Computed values

| compound | case | theory | remark | shortest Cl–Co bond length to the surface [Å] | Cl-Co bond length to surface (max) [Å] | z − z(top heavy atom of the adsorbate-free surface) [Å] |
|---|---|---|---|---|---|---|
| uncovered (0001) face of cobalt | Cl atom (bonded to 3 Co of the surface; one of 4 alike) of reacted GeCl4 (split into Ge (on Co) and 4 × Cl (on Co)), areal coverage of 1.19 per square nanometer | r2SCAN+rVV10 | other products may be lower | 2.31 | 2.37 | 1.9 |